{"formula": "Pb2FeBiO6", "sg": "C2/m, no. 12", "case": "(010) surface, film thickness 5.7 Å", "xc": "LDA", "remark": "not the ground state", "net magnetic moment [μB/atom]": 0.30}
{"formula": "MgBeZn2Te4", "sg": "P3m1, no. 156", "case": "neutral vacant Te site (next to 3 Mg and 1 Zn), supercell of 32 atoms", "xc": "r²SCAN-L", "calculated widest gap near the Fermi level [eV]": 1.562, "calculated gap between filled and empty levels [eV]": 1.562}